bilayer of GaSe-type GaInS2 (S-Ga-In-S from the bottom) on PtSe2 in AbC BccB stacking, site order bottom to top, uppercase = anion, coherently strained layers by LDA (remark: not checked against measurements) -> energy relative to AbC AbbA stacking 18.51 meV per unit cell, interlayer spacing between the facing atomic planes 2.983 Å, electrostatic potential step (vacuum above minus below) -330.8 mV, interlayer shear mode of rigid layers 14.0 cm-1, interlayer breathing mode of rigid layers 28.4 cm-1